Simulation summary

C54-type TiSi₂(001), clean and reconstructed, after F adsorption at 11.5 nm⁻², reaction F(g) → F(surface), 1.57 nm² cell by rev-vdW-DF2//r2SCAN+rVV10 (remark: not checked against measurements; a rebuilt layer, which a real surface needn't reach) -> cumulative average reaction energy up to this coverage, starting from zero -5.34 eV